Calculated properties

According to r²SCAN+rVV10, the etch step (*C)2CF2 + H(g) → (*C)CHF2 + *C• (H• breaking the C-C back bond; once the site has reacted with 1 F2) on 2×1 dimer-reconstructed diamond(100) surface, one F per dimer atom (1.01 nm^2 surface supercell) has a r(C-H) at the TS, bond formed of 1.56 Å, a C-C interatomic distance at the saddle point, a bond the reaction breaks of 1.62 Å and a lower bound on the imaginary frequency of the transition state of 823 cm^-1.